DFT results

Q: What does ωB97M-V/SMD//B3LYP-D4 give for aqueous HF + H$_{3}$O⁺ + AlF$_{2}$(H$_{2}$O)-NHAl(OH)$_{2}$(H$_{2}$O) (AlN cluster model), intermediate of Al-N bond cleavage (3 further explicit waters, etchant at 1 mol/L, its parts already together, a path on which the metal first binds the new group; at this point: with the bond whole and a new group other than water on the metal)?
A: The WBI of the Al–N bond to the leaving group is 0.46, the IAO net charge q(Al) of the central atom is 1.57 e and the IAO charge q(N) of the leaving atom is -1.04 e.